{"formula": "tetragonal Sc5Ag4Al(110)", "sg": "P4/mmm, #123", "case": "4.8 Å film", "xc": "r²SCAN+D3(BJ)", "near-Fermi-level density of states (DOS, window half-width ≈ 0.2 eV) [states/eV per atom]": 1.134}
{"formula": "beta-plutonium(III) oxide(0001)", "case": "11.7 Å film", "xc": "GGA-PBEsol", "remark": "doubtful", "near-Fermi-level density of states (DOS, window half-width ≈ 0.2 eV) [states/eV per atom]": 1.836, "spin polarisation near the Fermi level [%]": 100}
{"formula": "trigonal Ru4Rh(10-11)", "sg": "P-3m1, #164", "case": "9.3 Å film", "xc": "r²SCAN", "near-Fermi-level density of states (DOS, window half-width ≈ 0.2 eV) [states/eV per atom]": 1.228}
{"formula": "hexagonal TaMoN2(11-20)", "sg": "P-6m2, #187", "case": "5.7 Å film", "xc": "r²SCAN+SOC", "near-Fermi-level density of states (DOS, window half-width ≈ 0.2 eV) [states/eV per atom]": 0.435}
{"formula": "tetragonal Rh3Pd(110)", "sg": "P4/mmm, #123", "case": "3.8 Å film", "xc": "HSE", "near-Fermi-level density of states (DOS, window half-width ≈ 0.2 eV) [states/eV per atom]": 1.202}
{"formula": "tetragonal CoNi5Cu4(110)", "sg": "P4/mmm, #123", "case": "3.5 Å film", "xc": "r²SCAN", "near-Fermi-level density of states (DOS, window half-width ≈ 0.2 eV) [states/eV per atom]": 0.925, "max. atomic spin moment ms [μ_B]": 2.119}
{"formula": "ZrTi2WN2", "sg": "Amm2", "xc": "LDA", "near-Fermi-level density of states (DOS, window half-width ≈ 0.2 eV) [states/eV per atom]": 0.566}
{"formula": "tetragonal NbPd(101)", "sg": "P4/mmm, #123", "case": "13.8 Å film", "xc": "LDA", "near-Fermi-level density of states (DOS, window half-width ≈ 0.2 eV) [states/eV per atom]": 0.934}
{"formula": "tetragonal Sc2PdSi2(100)", "sg": "P4/mbm, #127", "case": "9.5 Å film", "xc": "r²SCAN", "near-Fermi-level density of states (DOS, window half-width ≈ 0.2 eV) [states/eV per atom]": 0.597}
{"formula": "rhombohedral Zr4C3P(11-20)", "sg": "R-3m, #166", "case": "6.7 Å film", "xc": "r²SCAN+SOC", "near-Fermi-level density of states (DOS, window half-width ≈ 0.2 eV) [states/eV per atom]": 0.386}
{"formula": "Sc5AsSe5", "sg": "C2/m", "case": "(100) surface, 11.4 Å film", "xc": "N12", "near-Fermi-level density of states (DOS, window half-width ≈ 0.2 eV) [states/eV per atom]": 0.556}
{"formula": "Nb2W", "sg": "I4/mmm", "case": "(001) surface, 4.9 Å film", "xc": "SG4", "remark": "doubtful", "near-Fermi-level density of states (DOS, window half-width ≈ 0.2 eV) [states/eV per atom]": 1.153}
{"formula": "tetragonal ScZr2Zn5(100)", "sg": "I4/mmm, #139", "case": "4.4 Å film", "xc": "r²SCAN", "near-Fermi-level density of states (DOS, window half-width ≈ 0.2 eV) [states/eV per atom]": 0.904}
{"formula": "monoclinic Ti3InN(100)", "sg": "C2/m, #12", "case": "13.3 Å film", "xc": "WC", "near-Fermi-level density of states (DOS, window half-width ≈ 0.2 eV) [states/eV per atom]": 0.863}
{"formula": "TiCoGeSi", "sg": "Pmn21", "xc": "GGA-PBEsol", "near-Fermi-level density of states (DOS, window half-width ≈ 0.2 eV) [states/eV per atom]": 0.546}
{"formula": "hexagonal ScPt3Al2(10-10)", "sg": "P6_3/mmc, #194", "case": "3.7 Å film", "xc": "HSE12s", "near-Fermi-level density of states (DOS, window half-width ≈ 0.2 eV) [states/eV per atom]": 0.488}
{"formula": "tetragonal Cu4Zn4Al(100)", "sg": "I4/mmm, #139", "case": "7.8 Å film", "xc": "PBEsol+D3(BJ)", "remark": "doubtful", "near-Fermi-level density of states (DOS, window half-width ≈ 0.2 eV) [states/eV per atom]": 0.427}
{"formula": "ThCd2", "sg": "P6/mmm", "xc": "GGA-PBEsol", "remark": "doubtful", "near-Fermi-level density of states (DOS, window half-width ≈ 0.2 eV) [states/eV per atom]": 0.804, "Fermi-surface average of vF [10⁵ m/s]": 4.742}
{"formula": "D024 ZrPt3(0001)", "sg": "P6_3/mmc, #194", "case": "20.8 Å film", "xc": "GGA-PBEsol", "near-Fermi-level density of states (DOS, window half-width ≈ 0.2 eV) [states/eV per atom]": 0.329}
{"formula": "cubic AuSnBi(110)", "sg": "F-43m, #216", "case": "12.1 Å film", "xc": "r²SCAN", "remark": "doubtful", "near-Fermi-level density of states (DOS, window half-width ≈ 0.2 eV) [states/eV per atom]": 0.407}
{"formula": "La3Sb2S", "sg": "P-3m1", "case": "(10-10) surface, 15.3 Å film", "xc": "BEEF-vdW", "near-Fermi-level density of states (DOS, window half-width ≈ 0.2 eV) [states/eV per atom]": 0.536}
{"formula": "tetragonal LaAgCuGe2(100)", "sg": "I-4m2, #119", "case": "6.4 Å film", "xc": "r²SCAN+D3(BJ)-ATM+SOC", "remark": "doubtful", "near-Fermi-level density of states (DOS, window half-width ≈ 0.2 eV) [states/eV per atom]": 0.448}
{"formula": "monoclinic Au3InSbBi(010)", "sg": "P2_1/m, #11", "case": "8.2 Å film", "xc": "GAM", "near-Fermi-level density of states (DOS, window half-width ≈ 0.2 eV) [states/eV per atom]": 0.356}
{"formula": "MnFe3Co2", "sg": "Cmmm", "case": "(010) surface, 11.9 Å film", "xc": "HSEsol", "near-Fermi-level density of states (DOS, window half-width ≈ 0.2 eV) [states/eV per atom]": 0.275, "spin polarisation near the Fermi level [%]": -23.77, "max. atomic spin moment ms [μ_B]": 3.655}
{"formula": "Zr2Ta3Ir", "sg": "P63/mmc", "case": "(10-10) surface, 4.8 Å film", "xc": "HSE", "near-Fermi-level density of states (DOS, window half-width ≈ 0.2 eV) [states/eV per atom]": 0.901}
{"formula": "trigonal Fe2Ni7", "sg": "P-31m, #162", "xc": "r²SCAN", "near-Fermi-level density of states (DOS, window half-width ≈ 0.2 eV) [states/eV per atom]": 0.840, "spin polarisation near the Fermi level [%]": -65.38, "max. atomic spin moment ms [μ_B]": 3.010}
{"formula": "La6In2N", "case": "(111) film, about 12 Å thick (on the ordered crystal's own axes), with Fe for the outermost In", "xc": "GGA-PBEsol", "remark": "doubtful", "near-Fermi-level density of states (DOS, window half-width ≈ 0.2 eV) [states/eV per atom]": 1.519}
{"formula": "Sc3PdGa2", "case": "thin (101)-oriented layer, about 9 Å thick ({310} on the underlying cubic axes), with In for the outermost Ga", "xc": "MS-PBEl", "near-Fermi-level density of states (DOS, window half-width ≈ 0.2 eV) [states/eV per atom]": 0.760}
{"formula": "tetragonal La2Sc2Sb2P(100)", "sg": "I4/mmm, #139", "case": "7.2 Å film", "xc": "r²SCAN+SOC", "near-Fermi-level density of states (DOS, window half-width ≈ 0.2 eV) [states/eV per atom]": 1.179}
{"formula": "tetragonal YCo2Si2(100)", "sg": "I4/mmm, #139", "case": "7.7 Å film", "xc": "MS-B86bl", "near-Fermi-level density of states (DOS, window half-width ≈ 0.2 eV) [states/eV per atom]": 0.758}
{"formula": "AlB2-type BaGa2(11-20)", "case": "8.7 Å film", "xc": "vdW-DF-cx", "remark": "doubtful", "near-Fermi-level density of states (DOS, window half-width ≈ 0.2 eV) [states/eV per atom]": 0.624}
{"formula": "orthorhombic Mg8AuAl2(001)", "sg": "Immm, #71", "case": "14.3 Å film", "xc": "r²SCAN", "remark": "doubtful", "near-Fermi-level density of states (DOS, window half-width ≈ 0.2 eV) [states/eV per atom]": 0.376}